First-principles data

At the DFT-r2SCAN level, the (10-1) facet of Sr4SnN4 (C2/c, monoclinic) shows a surface formation energy of 0.86 J m-2. At the DFT-r2SCAN level, the (101) facet of ZnBeSi2N4 (I-4, tetragonal) (remark: may be polar) shows a surface formation energy of 3.00 J m-2. At the r²SCAN+rVV10 level, the (001) facet of KBaCu2Te4 (I4mm, tetragonal) shows a surface formation energy of 0.45 J m-2. According to DFT-r2SCAN, the (011) surface of LiGdO2 (Pnma) has a surface formation energy of 0.94 J m-2. According to r²SCAN+U, the (111) facet of K3MoF6 (potassium hexafluoromolybdate(III)) (Fm-3m, cubic) (remark: perhaps lowered by a distortion) has a surface formation energy of 0.31 J m-2. At the DFT-r2SCAN level, the (001) facet of HfTa2N (P4/nmm, tetragonal) shows a surface formation energy of 2.01 J m-2. According to DFT-r2SCAN, the (10-10) facet of Mg5CdS6 (P31m, trigonal) has a surface formation energy of 0.60 J m-2. At the DFT-r2SCAN level, the (001) facet of Ca2(O2)Cl2 (C2/m, monoclinic) shows a surface formation energy of 0.03 J m-2. According to r²SCAN+rVV10, the (100) facet of Mg(OH)F (magnesium hydroxide fluoride) (Pnma, orthorhombic) has a surface formation energy of 0.93 J m-2. At the DFT-r2SCAN level, the (111) facet of Rh3CuAl2 (P4/mmm, tetragonal) shows a surface formation energy of 2.36 J m-2. According to DFT-r2SCAN, the (113) facet of BaMg5Au3 (Cmcm, orthorhombic) (remark: perhaps lowered by a distortion) has a surface formation energy of 0.75 J m-2. According to r²SCAN+rVV10, the (100) facet of Ga3PSe3 (Pmn21, orthorhombic) has a surface formation energy of 0.64 J m-2.